First-principles data

* Ba2YTaO6 (space group I4/m): hybrid DFT (HSE06) magnetic moment 0.00 μB per atom
* Ti2VC3 (space group Immm): DFT (r2SCAN) magnetic moment 0.00 μB per atom
* Cs1 F5 Mg1 Pd1 (space group Imma): PBE0 magnetic moment 0.00 μB per atom
* ZrCoBi (space group F-43m): r2SCAN+rVV10 magnetic moment 0.00 μB per atom
* Cd3V2O8 (space group Cmce): hybrid DFT (HSE06) magnetic moment 0.00 μB per atom
* Al3 Sc4 Zn1 (space group Im-3m): DFT (r2SCAN) magnetic moment 0.00 μB per atom
* Co3 Ni13 (space group Amm2): r2SCAN+rVV10 magnetic moment 0.94 μB per atom
* Ba1 Cu1 La1 Se3 (space group Pnma): r2SCAN+rVV10 magnetic moment 0.00 μB per atom